Simulation summary

harmonic transition-state theory on rev-vdW-DF2 run on reaction Ru(C2H5)Cp(CO)2* → RuCp(CO)2* + C2H5* on Ru(0001) precovered with 3.1 C2H5 per nm², slab cell with a surface area of 1.59 nm² (remark: this method missed its lab check on clean surfaces' barriers; the barrier may be too high, as the path starts above the reactants' lowest state; may be too fast, as any rise to the separated fragments isn't counted) finished: log10 of the forward rate constant in s⁻¹ (200 °C) = 4.8, log10 of the forward rate constant in s⁻¹ (300 °C) = 6.3, log10 of the forward rate constant in s⁻¹ (400 °C) = 7.3, log10 of the reaction probability per collision from the gas (300 °C, if the layer doesn't block it) = 0.0
harmonic transition-state theory on RPBE//rev-vdW-DF2 run on Si₂H₆* → SiH₃SiH₂* + H* on Mo(110) precovered with 8.0 O/nm², slab cell with a surface area of 1.12 nm² (remark: the layer rearranges into a higher form than its reference, and a lower one may exist; an adsorbate has partly split; an adsorbed state may be short-lived; it may split as it lands) finished: log10 of the forward rate constant in s⁻¹ (200 °C) = 12.6, log10 of the forward rate constant in s⁻¹ (300 °C) = 12.6, log10 of the forward rate constant in s⁻¹ (400 °C) = 12.7
harmonic transition-state theory on rev-vdW-DF2 run on the reaction CH3C(CH2)N* → CH2C(CH2)N* + H* on Ni/Si-terminated NiSi(111) (remark: this method missed its lab check on barriers) finished: log10 of the forward rate constant in s⁻¹ (200 °C) = 2.4, log10 of the forward rate constant in s⁻¹ (300 °C) = 4.2, log10 of the forward rate constant in s⁻¹ (400 °C) = 5.4
harmonic transition-state theory on r2SCAN+rVV10//rev-vdW-DF2 run on MoSi₂(10-11) surface reaction SiBr₃I* → SiBr₃* + I* (hexagonal crystal structure, Si-terminated slab) (remark: the same calculation in rev-vdW-DF2 missed its lab check on barriers; the surface itself rearranges) finished: log10 of the forward rate constant in s⁻¹ (200 °C) = 9.6, log10 of the forward rate constant in s⁻¹ (300 °C) = 10.1, log10 of the forward rate constant in s⁻¹ (400 °C) = 10.5, log10 of the backward rate constant in s⁻¹ (300 °C, per site at unit coverages) = -1.9, log10 of the reaction probability per collision from the gas (300 °C) = -2.2
harmonic transition-state theory on r2SCAN+rVV10//rev-vdW-DF2 run on c-[CCCH(O)CHCH]* → CCHCHCH(C)O* on Ir(211) (remark: the same calculation in rev-vdW-DF2 missed its lab check on barriers) finished: log10 of the forward rate constant in s⁻¹ (200 °C) = 4.6, log10 of the forward rate constant in s⁻¹ (300 °C) = 6.1, log10 of the forward rate constant in s⁻¹ (400 °C) = 7.1, log10 of the backward rate constant in s⁻¹ (300 °C) = -0.6
harmonic transition-state theory on RPBE//rev-vdW-DF2 run on the reaction CH3OH* → CH3O* + H* on Rh(211) finished: log10 of the forward rate constant in s⁻¹ (200 °C) = 7.1, log10 of the forward rate constant in s⁻¹ (300 °C) = 8.1, log10 of the forward rate constant in s⁻¹ (400 °C) = 8.8, log10 of the backward rate constant in s⁻¹ (300 °C, per site at unit coverages) = 4.1, log10 of the reaction probability per collision from the gas (300 °C) = -6.4
harmonic transition-state theory on optB88-vdW//rev-vdW-DF2 run on reaction SiCH3* → CH3* + Si* on Si-terminated C54-TiSi2(111) (remark: the same calculation in rev-vdW-DF2 missed its lab check on barriers; the surface itself rearranges) finished: log10 of the forward rate constant in s⁻¹ (200 °C) = -1.2, log10 of the forward rate constant in s⁻¹ (300 °C) = 1.2, log10 of the forward rate constant in s⁻¹ (400 °C) = 2.9, log10 of the backward rate constant in s⁻¹ (300 °C, per site at unit coverages) = 4.3
harmonic transition-state theory on r2SCAN+rVV10//rev-vdW-DF2 run on AlH₂F_ads → AlH₂_ads + F_ads on aluminum-terminated Al₃Ti(110) (remark: the same calculation in rev-vdW-DF2 missed its lab check on barriers) finished: log10 of the forward rate constant in s⁻¹ (200 °C) = 6.4, log10 of the forward rate constant in s⁻¹ (300 °C) = 7.6, log10 of the forward rate constant in s⁻¹ (400 °C) = 8.4, log10 of the backward rate constant in s⁻¹ (300 °C, per site at unit coverages) = 11.0, log10 of the reaction probability per collision from the gas (300 °C) = 0.0
harmonic transition-state theory on r2SCAN+rVV10//rev-vdW-DF2 run on reaction H2* → 2 H* on Al/Ni-terminated NiAl(110) precovered with 8.5 Cl per nm², slab cell with a surface area of 0.94 nm² (remark: the same calculation in rev-vdW-DF2 missed its lab check on clean surfaces' barriers) finished: log10 of the forward rate constant in s⁻¹ (200 °C) = 3.5, log10 of the forward rate constant in s⁻¹ (300 °C) = 4.5, log10 of the forward rate constant in s⁻¹ (400 °C) = 5.2, log10 of the backward rate constant in s⁻¹ (300 °C, per site at unit coverages) = 12.2, log10 of the reaction probability per collision from the gas (300 °C, if the layer doesn't block it) = -7.1
harmonic transition-state theory on r2SCAN+rVV10//rev-vdW-DF2 run on loss of CH₃ from Al(CH₃)₃* to give Al(CH₃)₂* + CH₃* on Al-terminated θ-CuAl₂(001) already covered by 4.1 CH₃ per nm², slab cell with a surface area of 1.46 nm² (remark: the same calculation in rev-vdW-DF2 missed its lab check on clean surfaces' barriers; the surface itself rearranges; the saddle has no imaginary mode on a rigid slab; may be too fast, as any rise to the separated fragments isn't counted) finished: log10 of the forward rate constant in s⁻¹ (200 °C) = 10.5, log10 of the forward rate constant in s⁻¹ (300 °C) = 10.7, log10 of the forward rate constant in s⁻¹ (400 °C) = 10.8